{"formula": "amorphous InGaZnO4 of low density (5.53 g/cm³)", "case": "O atom (bonded to 1 In, 1 Ga and 1 Zn; 3.76 Å from the defect) at interstitial H (charge -1; as H on metal; nearest metals In at 1.8 Å, In at 2.3 Å, Ga at 3.2 Å, Zn at 3.5 Å and Ga at 3.5 Å)", "xc": "HSE06 on r2SCAN geometries", "remark": "such values missed their lab check; a learned potential made the glass; usually not the lowest form at this charge", "C_Q(¹⁷O) [MHz]": 5.71}